First-principles data

Formula; Symmetry; System; Functional; Result
Ag3CuSTe; No. 109; (1 0 0)-oriented surface; r²SCAN+rVV10; ionization potential 5.28 eV
Cu10O29W8; No. 42; -; HSE; calculated band gap 1.01 eV